DFT results

formula & space group & case & method & remark & result \\
\hline
Ti$_{2}$N (dititanium nitride) & #136 & cadmium impurity atoms dissolved, rich limits set by the pure elements or spontaneous vacancies, ignoring other compounds & PBEsol on r2SCAN geometries & not checked against measurements & equilibrium E$_{a}$ for interstitial diffusion from the ground-state site, Ti-rich 2.30 eV; equilibrium E$_{a}$ for interstitial diffusion from the ground-state site, N-rich 4.51 eV \\
RuSi (ruthenium monosilicide) & #221 & iron impurity atoms dissolved, rich limits set by the pure elements or spontaneous vacancies, ignoring other compounds & optB86b-vdW on r2SCAN geometries & not checked against measurements & equilibrium E$_{a}$ for interstitial diffusion from the ground-state site, Ru-rich 5.63 eV; equilibrium E$_{a}$ for interstitial diffusion from the ground-state site, Si-rich 6.23 eV \\
Mo$_{2}$C (dimolybdenum carbide) & #60 & tin impurity atoms dissolved, rich limits set by the pure elements or spontaneous vacancies, ignoring other compounds & PBEsol on r2SCAN geometries & not checked against measurements & equilibrium E$_{a}$ for interstitial diffusion from the ground-state site, Mo-rich 5.16 eV; equilibrium E$_{a}$ for interstitial diffusion from the ground-state site, C-rich 5.46 eV \\
Ni$_{2}$Si (dinickel silicide) & #62 & antimony impurity atoms dissolved, rich limits set by the pure elements or spontaneous vacancies, ignoring other compounds & RPBE on r2SCAN geometries & not checked against measurements; this route is in doubt & equilibrium E$_{a}$ for interstitial diffusion from the ground-state site, Ni-rich 6.38 eV; equilibrium E$_{a}$ for interstitial diffusion from the ground-state site, Si-rich 4.84 eV \\
TiSi2 & Fddd & dissolved Os, rich limits set by the pure elements or spontaneous vacancies, ignoring other compounds & r²SCAN & not checked against measurements & equilibrium E$_{a}$ for interstitial diffusion from the ground-state site, Ti-rich 2.50 eV; equilibrium E$_{a}$ for interstitial diffusion from the ground-state site, Si-rich 4.04 eV \\
Nb$_{4}$N$_{3}$ & #139 & molybdenum impurity atoms dissolved, rich limits set by the pure elements or spontaneous vacancies, ignoring other compounds & optB86b-vdW on r2SCAN geometries & not checked against measurements; this route is in doubt & equilibrium E$_{a}$ for interstitial diffusion from the ground-state site, Nb-rich 8.70 eV; equilibrium E$_{a}$ for interstitial diffusion from the ground-state site, N-rich 10.71 eV \\
Pd$_{2}$Si (palladium silicide) & #189 & beryllium impurity atoms dissolved, rich limits set by the pure elements or spontaneous vacancies, ignoring other compounds & RPBE on r2SCAN geometries & not checked against measurements & equilibrium E$_{a}$ for interstitial diffusion from the ground-state site, Pd-rich 2.71 eV; equilibrium E$_{a}$ for interstitial diffusion from the ground-state site, Si-rich 1.54 eV \\
MoC (molybdenum monocarbide) & #187 & cadmium impurity atoms dissolved, rich limits set by the pure elements or spontaneous vacancies, ignoring other compounds & r²SCAN & not checked against measurements & equilibrium E$_{a}$ for interstitial diffusion from the ground-state site, Mo-rich 8.67 eV; equilibrium E$_{a}$ for interstitial diffusion from the ground-state site, C-rich 9.10 eV \\
IrSi (iridium monosilicide) & #62 & indium impurity atoms dissolved, rich limits set by the pure elements or spontaneous vacancies, ignoring other compounds & optB86b-vdW on r2SCAN geometries & not checked against measurements & equilibrium E$_{a}$ for interstitial diffusion from the ground-state site, Ir-rich 4.30 eV; equilibrium E$_{a}$ for interstitial diffusion from the ground-state site, Si-rich 4.48 eV \\
V$_{2}$N (divanadium nitride) & #162 & cadmium impurity atoms dissolved, rich limits set by the pure elements or spontaneous vacancies, ignoring other compounds & optB86b-vdW on r2SCAN geometries & not checked against measurements & equilibrium E$_{a}$ for interstitial diffusion from the ground-state site, V-rich 4.70 eV; equilibrium E$_{a}$ for interstitial diffusion from the ground-state site, N-rich 6.34 eV \\
Mo3Si & Pm-3n & dissolved Cu, rich limits set by the pure elements or spontaneous vacancies, ignoring other compounds & r²SCAN & not checked against measurements & equilibrium E$_{a}$ for interstitial diffusion from the ground-state site, Mo-rich 6.11 eV; equilibrium E$_{a}$ for interstitial diffusion from the ground-state site, Si-rich 4.79 eV \\
NiSi (nickel monosilicide) & #62 & niobium impurity atoms dissolved, rich limits set by the pure elements or spontaneous vacancies, ignoring other compounds & PBEsol on r2SCAN geometries & not checked against measurements; this route is in doubt & equilibrium E$_{a}$ for interstitial diffusion from the ground-state site, Ni-rich 4.13 eV; equilibrium E$_{a}$ for interstitial diffusion from the ground-state site, Si-rich 4.13 eV \\
NbN (niobium nitride) & #187 & rhodium impurity atoms dissolved, rich limits set by the pure elements or spontaneous vacancies, ignoring other compounds & r²SCAN & not checked against measurements & equilibrium E$_{a}$ for interstitial diffusion from the ground-state site, Nb-rich 8.34 eV; equilibrium E$_{a}$ for interstitial diffusion from the ground-state site, N-rich 11.00 eV \\
Ta$_{4}$N$_{5}$ & #87 & chromium impurity atoms dissolved, rich limits set by the pure elements or spontaneous vacancies, ignoring other compounds & optB86b-vdW on r2SCAN geometries & not checked against measurements; this route is in doubt & equilibrium E$_{a}$ for interstitial diffusion from the ground-state site, Ta-rich 4.76 eV; equilibrium E$_{a}$ for interstitial diffusion from the ground-state site, N-rich 6.78 eV \\
Ta$_{2}$C (tantalum hemicarbide) & #164 & rhodium impurity atoms dissolved, rich limits set by the pure elements or spontaneous vacancies, ignoring other compounds & r²SCAN & not checked against measurements & equilibrium E$_{a}$ for interstitial diffusion from the ground-state site, Ta-rich 6.54 eV; equilibrium E$_{a}$ for interstitial diffusion from the ground-state site, C-rich 7.64 eV \\
ZrB$_{2}$ (zirconium diboride) & #191 & cadmium impurity atoms dissolved, rich limits set by the pure elements or spontaneous vacancies, ignoring other compounds & RPBE on r2SCAN geometries & not checked against measurements; may not be converged with the cell's size; this route is in doubt & equilibrium E$_{a}$ for interstitial diffusion from the ground-state site, Zr-rich 10.54 eV; equilibrium E$_{a}$ for interstitial diffusion from the ground-state site, B-rich 12.94 eV \\
WC (tungsten carbide) & #187 & rhodium impurity atoms dissolved, rich limits set by the pure elements or spontaneous vacancies, ignoring other compounds & PBEsol on r2SCAN geometries & not checked against measurements & equilibrium E$_{a}$ for interstitial diffusion from the ground-state site, W-rich 9.45 eV; equilibrium E$_{a}$ for interstitial diffusion from the ground-state site, C-rich 9.94 eV \\
TiC & Fm-3m & dissolved Ta, rich limits set by the pure elements or spontaneous vacancies, ignoring other compounds & RPBE on r2SCAN geometries & not checked against measurements; this route is in doubt & equilibrium E$_{a}$ for interstitial diffusion from the ground-state site, Ti-rich 11.97 eV; equilibrium E$_{a}$ for interstitial diffusion from the ground-state site, C-rich 12.47 eV \\
TaN (tantalum nitride) & #187 & iridium impurity atoms dissolved, rich limits set by the pure elements or spontaneous vacancies, ignoring other compounds & optB86b-vdW on r2SCAN geometries & not checked against measurements & equilibrium E$_{a}$ for interstitial diffusion from the ground-state site, Ta-rich 9.43 eV; equilibrium E$_{a}$ for interstitial diffusion from the ground-state site, N-rich 12.10 eV \\
Nb$_{2}$N (diniobium nitride) & #162 & germanium impurity atoms dissolved, rich limits set by the pure elements or spontaneous vacancies, ignoring other compounds & r²SCAN & not checked against measurements; a lower, disordered structure isn't counted; this route is in doubt & equilibrium E$_{a}$ for interstitial diffusion from the ground-state site, Nb-rich 3.84 eV; equilibrium E$_{a}$ for interstitial diffusion from the ground-state site, N-rich 4.58 eV \\
ZrC & Fm-3m & dissolved Ni, rich limits set by the pure elements or spontaneous vacancies, ignoring other compounds & r²SCAN & not checked against measurements & equilibrium E$_{a}$ for interstitial diffusion from the ground-state site, Zr-rich 3.27 eV; equilibrium E$_{a}$ for interstitial diffusion from the ground-state site, C-rich 2.12 eV \\
MoP (molybdenum phosphide) & #187 & silicon impurity atoms dissolved, rich limits set by the pure elements or spontaneous vacancies, ignoring other compounds & RPBE on r2SCAN geometries & not checked against measurements & equilibrium E$_{a}$ for interstitial diffusion from the ground-state site, Mo-rich 6.08 eV; equilibrium E$_{a}$ for interstitial diffusion from the ground-state site, P-rich 4.82 eV \\
Ti$_{5}$Si$_{3}$ (pentatitanium trisilicide) & #193 & magnesium impurity atoms dissolved, rich limits set by the pure elements or spontaneous vacancies, ignoring other compounds & r²SCAN & not checked against measurements & equilibrium E$_{a}$ for interstitial diffusion from the ground-state site, Ti-rich 2.38 eV; equilibrium E$_{a}$ for interstitial diffusion from the ground-state site, Si-rich 3.68 eV \\
TaSi$_{2}$ (tantalum disilicide) & #180 & indium impurity atoms dissolved, rich limits set by the pure elements or spontaneous vacancies, ignoring other compounds & r²SCAN & not checked against measurements & equilibrium E$_{a}$ for interstitial diffusion from the ground-state site, Ta-rich 6.67 eV; equilibrium E$_{a}$ for interstitial diffusion from the ground-state site, Si-rich 5.98 eV \\
TiB$_{2}$ (titanium diboride) & #191 & vanadium impurity atoms dissolved, rich limits set by the pure elements or spontaneous vacancies, ignoring other compounds & r²SCAN & not checked against measurements; may not be converged with the cell's size; this route is in doubt & equilibrium E$_{a}$ for interstitial diffusion from the ground-state site, Ti-rich 9.64 eV; equilibrium E$_{a}$ for interstitial diffusion from the ground-state site, B-rich 13.01 eV \\